| crystal | case | functional | remark | change in Griffith work of interfacial separation per solute atom (Rice-Wang, negative if embrittling), solute at the energetically preferred site on either fracture surface [eV] |
|---|---|---|---|---|
| Mo (bcc) sigma-5 (310)[001] symmetric tilt boundary containing Fe | one impurity atom per 0.78 nm² | RPBE | only its sign in r2SCAN was checked against measurements | -0.52 |